According to r2SCAN, Ag1 F2 Tl1 (space group R-3m) has a modulus of rigidity (G) of 8 GPa and an elastic modulus of 23 GPa. According to r²SCAN+rVV10, 1T-moly disulfide (space group P-3m1) has a modulus of rigidity (G) of 38 GPa and an elastic modulus of 92 GPa. As measured, MoS2 (phase not stated) has a Young's modulus of 270 GPa (ultrathin 2D layer). At the r2SCAN level, Ho6 Ir5 (space group Immm) shows a modulus of rigidity (G) of 51 GPa and an elastic modulus of 134 GPa. At the r2SCAN level, Ca1 F2 K1 N1 Sr1 (space group R3m) shows a modulus of rigidity (G) of 21 GPa and an elastic modulus of 56 GPa. According to r2SCAN, ScNbSi2 (space group P21/m) has a modulus of rigidity (G) of 94 GPa and an elastic modulus of 232 GPa. According to r2SCAN, Pt9 Rh3 Y4 (space group Pm-3m) has a modulus of rigidity (G) of 80 GPa and an elastic modulus of 208 GPa. According to r2SCAN, LiCd2In5As4Te4 (space group P-421m) has a modulus of rigidity (G) of 18 GPa and an elastic modulus of 48 GPa. According to r2SCAN, C6 Cl4 Sb2 Ti9 (space group C2/m) has a modulus of rigidity (G) of 42 GPa and an elastic modulus of 111 GPa.